DFT results

crystal & system & theory & remark & lattice thermal conductivity at 300 K (free paths limited by boundaries to 20 nm) [W/(m K)] & lattice thermal conductivity at 300 K (free paths limited by boundaries to 100 nm) [W/(m K)] & lattice thermal conductivity at 300 K (free paths limited by boundaries to 1000 nm) [W/(m K)] \\
\hline
3C-silicon carbide & Ge-on-C substitution (Ge$_{\mathrm{C}}$), defect charge +2, spin moment 2 μ$_B$, concentration 1·10²⁰ cm⁻³, neglecting scattering by free electrons and holes & r²SCAN + T-matrix and Boltzmann transport & this method missed its lab check on dopants that give free carriers; the defect's scattering is probably a little low; leaves out scattering by the defect's spin or reorientation; may not be converged in the phonon mesh; rough, as its electronic state depends on the k-points & 26.9 & 53.2 & 83.6 \\